At the rev-vdW-DF2 level, the band of the O-H stretch of weakly hydrogen-bonded OH bonded to Si (one mode per cell) at the reacting site before the step O-H* + (O)2Hf(C5H5)(NMe2)* → (O)3Hf(C5H5)* + HNMe2 (earlier: HfCp(NMe2)3 binds at O-H and loses NMe2 as HNMe2, then the grafted group loses NMe2 as HNMe2 to another O-H) on a-SiO2 with 4.1 surface OH sites per nm² (1.5 nm² surface cell) (remark: one small patch, and a learned potential made the glass) shows an average length of the bonds undergoing the stretching vibration of 0.976 Å.